Simulation summary

a-SiO₂ terminated by OH at an areal density of 4.1 nm⁻², band of the symmetric Si-O stretch of OH bonded to Si (mixed with the Si-O stretch of OH bonded to Si; motion of the slab's own bonds; one mode per cell), lateral cell size 1.5 nm² by HSE06-D3(BJ) (remark: such values missed their lab check in r2SCAN+rVV10; one small patch, and a learned potential made the glass) => harmonic wavenumber 911 1/cm
Si(111), with one H on each top Si atom, band of the bend of SiH bonded to three Si (10 modes per cell) at the reacting site before the step Si-H* + Hf(NEtMe)4 → Si-Hf(NEtMe)3* + HNEtMe, 1.2 nm² cell by PBEsol => intensity-weighted band center in the harmonic approximation 591 1/cm